H$_2$Cu$_3$O$_2$F$_4$ [P2$_1$/c], Cl$_\text{O}$ defect, on 1 of 8 sublattice sites; BEEF-vdW (remark: not the ground state; doubtful: it includes the strain energy of another functional's geometry); substitution energy: 1.4 eV